DFT results

Compound; Space group; System; Functional; Remark; Result
β-Ga2O3; C2/m; Al on Ga's site next to Ti on Ga's site, charge 0, spin 1/2, on the Ga site with 6 O at a mean 2.00 Å and the Ga site with 6 O at a mean 2.00 Å, about C1 symmetry, nucleus: Ga with 4 O at 1.83 to 1.87 Å, 3.29 Å from the atom with the most spin; PBEsol on HSE06 geometries; the sign means little, as η is near 1; quadrupole coupling eQVzz/h of ⁶⁹Ga 14.8 MHz
2H-MoS2; -; N-O pair (N(S)–O(S)), 2H polytype, at the measured lattice, charge -1, C3v symmetry, local vibrational mode: the highest of 3, shared by the defect's N and O; r2SCAN meta-GGA; -; "isotope shift of the harmonic wavenumber (¹⁵N in place of ¹⁴N at the defect's N) -12.7 cm-1; isotope shift of the harmonic wavenumber (¹⁸O in place of ¹⁶O at the defect's O) -15.3 cm-1"
α-quartz SiO2; #154; Ga-Li pair (Ga(Si)–Li(i)), charge -1, spin 1/2, about C1 symmetry, nucleus: O with 1 Si at 1.58 Å, 1 Li at 1.82 Å and 1 Ga at 2.01 Å, 2.01 Å from the atom with the most spin; r²SCAN on HSE06 geometries; "this charge is never the stable one; in a test radical the isotropic part was over 25% off the all-electron value"; "isotropic ¹⁷O hyperfine coupling a -31.5 MHz; axial ¹⁷O hyperfine coupling b (A∥ = a + 2b) -1.34 MHz"
the reaction Mo((CH3)3CN)2(N(CH3)2)2* + H* → Mo((CH3)3CN)2(N(CH3)2)* + HN(CH3)2* on Mo(321) precovered with 7.8 H per nm²; -; 1.67 nm² cell; harmonic transition-state theory on RPBE//rev-vdW-DF2; "the barrier may be too low, as DFT didn't follow the whole path; DFT didn't follow the whole path; may be too fast, as any rise to the separated fragments isn't counted"; "log10 of the forward rate constant in s⁻¹ (200 °C, per site at unit coverages) 3.1; log10 of the forward rate constant in s⁻¹ (300 °C, per site at unit coverages) 4.9; log10 of the forward rate constant in s⁻¹ (400 °C, per site at unit coverages) 6.2"
ZB InP; -; Fe-on-In substitution (Fe(In)), spin-2 defect with charge -1, near-D2d geometry; DD-PBE0 on HSE06 geometries; -; "net spin on all the Fe atoms 3.50 electrons; net spin on all the In atoms 0.17 electrons; net spin on all the P atoms 0.33 electrons"
diamond-cubic Ge; #227; Al-H pair (Al(Ge)–H(i)), at the measured lattice, charge 0, Cs symmetry, atom: the defect's Al, with 1 H and 3 Ge as neighbours; r2SCAN meta-GGA; the cell may be too small; "single-atom (Einstein) wavenumber (stiffest axis, with all other atoms held) 364 cm-1; single-atom (Einstein) wavenumber (middle axis, with all other atoms held) 364 cm-1; single-atom (Einstein) wavenumber (softest axis, with all other atoms held) 285 cm-1"
o-HfO2; #29; F-F pair (F(O)–F(O)), charge +1, spin 1/2, on the O site with 3 Hf at a mean 2.10 Å and the O site with 3 Hf at a mean 2.10 Å, about C1 symmetry, nucleus: Hf with 7 O at 2.05 to 2.23 Å, 3.34 Å from the atom with the most spin; DD-PBE0 on HSE06 geometries; "this charge is never the stable one; the electron may be partly the host's own"; net spin on the atom (in its Voronoi cell) 0.018 electrons
a-In-Zn-O (cation ratio In:Zn = 1:3); -; "O atom (bonded to 1 In and 3 Zn; 2.49 Å from the defect) at an O vacancy with one H 3.0 Å away (charge -1; as H on metal; the missing O was bonded to 1 In and 3 Zn; the metals nearest to the vacant site are Zn at 1.4 Å, Zn at 1.5 Å, In at 2.1 Å, Zn at 2.5 Å and Zn at 3.2 Å)"; r2SCAN meta-GGA; "not checked against measurements; a learned potential made the glass; it may ionize in a larger cell; metals trap two of the electrons, and in HSE06 such forms are almost never as stable as charge +1; without the cell's charged background, about 0.2 eV higher per unit of positive charge; with the core hole its sign may differ"; "initial-state O 1s binding-energy shift (relative to its element's mean in the defect-free film) 0.09 eV; initial-state O 1s binding-energy shift (relative to the same atom without the defect) -0.36 eV"
sapphire (Al2O3); -; Hf-Zr pair (Hf(Al)–Zr(Al)), in the q = 0 charge state; r2SCAN meta-GGA; such values missed their lab check; "initial-state O 1s binding-energy shift from the perfect crystal (mean over 3 atoms 1.7 Å from the defect's centre) -0.03 eV; initial-state O 1s binding-energy shift from the perfect crystal (mean over 3 atoms 2.9 Å from the defect's centre, the lower in value of 2 sorts there) -0.13 eV; initial-state O 1s binding-energy shift from the perfect crystal (mean over 3 atoms 2.9 Å from the defect's centre, the higher in value of 2 sorts there) 0.00 eV; initial-state O 1s binding-energy shift from the perfect crystal (mean over 2 atoms 4.6 Å from the defect's centre) 0.07 eV; initial-state O 1s binding-energy shift from the perfect crystal (mean over 3 atoms 5.9 Å from the defect's centre) 0.08 eV"
reaction of adsorbed Al(CH3)2 with adsorbed WCl6 to form adsorbed Al(CH3)2Cl and WCl5 on W(110); -; -; rev-vdW-DF2; "this method missed its lab check; no saddle was found on the path; further bonds break past the saddle; the top lies below the separated reactants or products"; energy of the proposed path's top above the separately adsorbed reactants -0.02 eV
gas-phase reaction GeCl4 + H2O2 → GeCl3OOH + HCl; -; -; PBE0-D3(BJ)//ωB97X-D3(BJ); -; reaction enthalpy at 298 K 35.1 kJ/mol
Ru2Al3; #139; Zr in solid solution, element-rich limits at μi = μi(pure element) or where a vacancy formation energy reaches zero, other compounds neglected; PBEsol on r²SCAN geometries; "the same calculation in r2SCAN missed its lab check; this route is in doubt"; "equilibrium activation energy of diffusion by Ru vacancies, from its most stable site (Ru-rich) 7.85 eV; equilibrium activation energy of diffusion by Al vacancies, from its most stable site (Ru-rich) 3.34 eV; equilibrium activation energy of diffusion by Ru vacancies, from its most stable site (Al-rich) 3.54 eV; equilibrium activation energy of diffusion by Al vacancies, from its most stable site (Al-rich) 4.62 eV"
amorphous InGaZnO4 slab bearing 6.9 OH per square nanometer of surface; -; "band of the bend of OH bonded to Ga and In (the highest in wavenumber of 3 such; one mode per cell) at the reacting site after the step O-H* + O-SiH2(NEt2)* → (O)2SiH2* + HNEt2 (earlier: SiH2(NEt2)2 binds at O-H and loses NEt2 as HNEt2), 1.2 nm² surface cell"; rev-vdW-DF2; "not checked against measurements; one small patch, and a learned potential made the glass; the product may have lower forms"; infrared intensity (per cell, field normal to the surface) 5.7 km/mol
short-circuited TiN(111)/Hf0.5Zr0.5O2(001)/TiN(111) capacitor with a polar Pca2_1 film and Ti-terminated electrodes; -; 8 cation planes thick, ordered alloy, rock-salt TiN strained to fit the film, single domain, polarization counted from cubic fluorite, with Sn in place of all the outermost cations at its top interface, polarized toward the top interface, at the interface that the polarization points away from; r²SCAN+rVV10; "not checked against measurements; an interface reacted"; "distance from the film's outermost cations to the electrode's first plane 2.80 Å; buckling of the electrode's first plane 0.16 Å; Bader charge of the nearer half of the electrode 6.20 e/nm²; mean Bader charge of the film's outermost O -1.40 e; greatest height of the film's O beyond its outermost cations 1.70 Å"
loss of one F atom from adsorbed SiF2CH3 to the Pt(111) surface, leaving SiFCH3* and F*; -; -; RPBE//rev-vdW-DF2; not checked against measurements; reaction energy (each species adsorbed separately) 1.56 eV
MgZnO2 (Pmc21) with Ge on 3.12% of the Mg sites (6.6×10²⁰ cm⁻³); -; ordered alloy, periodic array of neutral dopants, at the undoped r2SCAN lattice, no spin-orbit coupling; r2SCAN meta-GGA; not checked against measurements; "shift of the valence band edge on doping (aligned at the host's cores) -0.032 eV; spectral weight kept by the valence band edge 83 %; share of the valence band edge on Ge 0.0 %; shift of the conduction band edge on doping (aligned at the host's cores) 0.215 eV; spectral weight kept by the conduction band edge 82 %; share of the conduction band edge on Ge 7.3 %"
Ru(CH2CHCHCH2)(PhEt) adsorbed on Ru(0001) precovered with 7.5 CO per nm²; -; 1.59 nm² cell, PhEt: ethylbenzene; r²SCAN+rVV10//rev-vdW-DF2; "the same calculation in rev-vdW-DF2 missed its lab check on clean surfaces; an adsorbate's ring lies on the surface, and has nearly left its metal; an adsorbed state may be short-lived; a bond is so stretched that an adsorbate may be little more than its pieces"; change in adsorption energy from the clean surface (positive if weaker) 1.34 eV
tausonite (SrTiO3); -; Sc-on-Ti substitution (Sc(Ti)), atoms exchanged with reservoirs of the pure elements; HSE06 hybrid DFT; "a hybrid suits this metal reservoir poorly; not checked against measurements"; "formation energy with Fermi level in mid gap 0.64 eV; most stable charge with Fermi level in mid gap -1 e; formation energy with Fermi level at valence band top (charge +1) 1.39 eV; formation energy with Fermi level at valence band top (charge -1) 2.31 eV"
4H-SiC; P63mc; interstitial Ru, net spin 0 μB at charge +2 and 1 μB at charge +1; HISS; such values missed their lab check; "vertical emission energy if radiative (electron capture at charge +2) 0.90 eV; vertical photoionization energy (electron release from charge +1) 1.78 eV; vertical emission energy if radiative (hole capture at charge +1) 1.90 eV; vertical photoionization energy (hole release from charge +2) 2.78 eV"
the aqueous half-reaction [CeF3(H2O)5]⁺ + e⁻ ⇌ [CeF3(H2O)4] + H2O; -; -; r²SCAN-D4/SMD//B3LYP-D4 with no outer waters and a literature proton hydration energy; "the same calculation in ωB97M-V/SMD missed its lab check; the method's mean absolute error on like measurements is 0.26 V; Ce's f orbital was held fixed, which can move it by several kJ/mol"; standard reduction potential vs SHE 0.07 V
clean AlN(10-10); -; reaction Hf(NMe2)4 → Hf(NMe2)3* + NMe2* (dissociative adsorption), 0.93 nm² supercell; r²SCAN+rVV10; "this method missed its lab check on barriers; a barrierless path may exist; a higher saddle may lie on the way; a lower path may exist; crowded by its periodic images; the saddle covers only a later part of the step; the saddle covers only part of the step"; reverse barrier 0.20 eV
GaF3(01-12) at its fivefold site; -; ligand transfer F* + SiCl3(CH3) → Cl* + SiFCl2(CH3), which hands Cl to a top Ga atom (originally bonded to 5 F), 2.01 nm² supercell; r²SCAN+rVV10; "this method missed its lab check on barriers; a more strongly bound state lies off this path; the ligand ends on another atom"; overall barrier (largest rise from any state to a later one, desorption included) 0.74 eV
inward diffusion of S at the Al/Rh-terminated RhAl(110) surface; -; 1.3 S atoms/nm², from its most stable site on the surface to that 2.15 to 4.3 Å deep; RPBE on rescaled rev-vdW-DF2 geometries; "not checked against measurements; the saddle leads to a state with a displaced host atom"; overall barrier (without zero-point energy) 6.24 eV
a-In-Zn-O (cation ratio In:Zn = 1:2); -; "O atom (bonded to 3 In and 1 Zn; 3.20 Å from the defect) at interstitial H (charge -1; as a hydroxyl; nearest metals In at 2.4 Å, Zn at 2.5 Å, Zn at 2.5 Å, In at 2.6 Å and Zn at 3.4 Å)"; LAK on r²SCAN geometries; "such values missed their lab check; a learned potential made the glass; it may ionize in a larger cell; metals trap two of the electrons, and in HSE06 such forms are almost never as stable as charge +1"; quadrupole coupling C_Q of ¹⁷O 2.91 MHz
C; Fd-3m; Ir on C's site, charge -1, no free-carrier scattering, 1e20 defects/cm³; r²SCAN + T-matrix and Boltzmann transport; this method missed its lab check on dopants that give free carriers; "lattice thermal conductivity at 300 K (with only the defect's mass change) 492 W/(m K); lattice thermal conductivity at 300 K (with only the defect's force-constant change) 508 W/(m K)"
cubic Y2O3; Ia-3; F on O's site next to F on O's site, charge -1, spin 1/2, about C1 symmetry, nucleus: Y with 6 O at 2.24 to 2.37 Å, 3.74 Å from the atom with the most spin; DD-PBE0 on HSE06 geometries; "hardly checked against measurements for such a metal; the orbital term is left out, and may be large; the isotropic part lacks core polarization"; "isotropic ⁸⁹Y hyperfine coupling a -17.5 MHz; axial ⁸⁹Y hyperfine coupling b (A∥ = a + 2b) -2.68 MHz"
Y-doped wurtzite AlN with Y on 33.3% of cation sites; -; (0001) film under +2% biaxial strain, one quasirandom Al32Y16N48 supercell, lowest of the unconstrained polarization-reversal paths found, 48 f.u. reversed; HSE06 on r²SCAN+rVV10 geometries; not checked against measurements; switching barrier 29.5 meV per formula unit
sublimation Ga2(CH2SiMe3)4(OSiMe3)2(s) → Ga2(CH2SiMe3)4(OSiMe3)2(g) (CH2SiMe3 has SMILES C[Si](C)(C)[CH2-]); -; molecular crystal, sp. gr. P-1, Z(primitive) = 2, assumed isotypic with the In analogue; rev-vdW-DF2; "this method missed its lab check on differences between like compounds; this functional's sublimation energies depend on the pseudopotentials"; "static sublimation energy (no vibrations) 160.9 kJ/mol; sublimation enthalpy at 298 K (estimated as the static energy minus 2RT) 156.0 kJ/mol; energy to separate the crystal into unrelaxed molecules 167.3 kJ/mol; energy change of a free molecule on relaxing from its shape in the crystal -6.4 kJ/mol"
reaction cyclo[C(CCH2)CCHCHCH]* → cyclo[CCCHCHCH]* + CH2C* on Co/Si-terminated CoSi2(110); -; -; harmonic transition-state theory on r²SCAN+rVV10//rev-vdW-DF2; "the same calculation in rev-vdW-DF2 missed its lab check on barriers; the barrier may be too low, as DFT didn't follow the whole path"; "log10 of the forward rate constant in s⁻¹ (200 °C) -6.2; log10 of the forward rate constant in s⁻¹ (300 °C) -2.8; log10 of the forward rate constant in s⁻¹ (400 °C) -0.3"
bare rutile SnO2(110); -; ordered monolayer of the carboxylic acid C12H22O2 (R-COOH → RCOO* + H*, R = undec-10-enyl, H* on a surface anion), 4.66 molecules per nm², 2 per cell; BEEF-vdW on rev-vdW-DF2 geometries; "not checked against measurements; sensitive to the slab's thickness; not every molecule is bonded to the surface; protons moved, so the layer isn't quite the equation's product"; reaction energy per molecule (from the uncoated surface and the gas, negative if favourable) -2.12 eV
HfZrO4; #7; Rh-on-Hf substitution (Rh(Hf)), polar orthorhombic phase, Hf and Zr in alternate (001) planes, charge 0, spin 1/2, about C1 symmetry, nucleus: Hf with 7 O at 2.02 to 2.35 Å, 3.44 Å from the atom with the most spin; HSE06 hybrid DFT; -; "net spin on the atom (in its Voronoi cell) 0.000 electrons; net d spin on the atom (in its PAW sphere) -0.001 electrons"
hydroxylated w-ZnO(0001) with a bridging OH coverage of 5.6 nm⁻²; -; Cl atom (bonded to 2 F, and to O of the surface) of intact adsorbed ClF3, adsorbate coverage of 0.92 per nm²; r²SCAN ΔSCF on r²SCAN+rVV10 geometries; "not checked against measurements; the slab has an unscreened polarization field; partly dissociated, with a bond stretched by over 18%; at best metastable, as a reacted form is lower; a bond of the surface opens; less sure, as electrons probably drifted into a level that the hole pulls down"; "core-level Cl 2p3/2 binding-energy shift (relative to Cl bonded to 3 F in gaseous ClF3) -6.22 eV; final-state (screening) part of the Cl 2p3/2 shift (relative to Cl bonded to 3 F in gaseous ClF3) -2.99 eV"